Simulation summary

AgCu<sub>2</sub>O<sub>4</sub> (space group Pnnm) was studied in PBE, where its D<sub>calc</sub> equals 5.48 g/cm^3, its decomposition energy ΔE<sub>d</sub> (compound minus competing phases) equals 61 meV per atom, its crystal binding energy relative to isolated atoms equals 3.47 eV/atom and its total DOS at the Fermi energy equals 0.54 per eV per atom.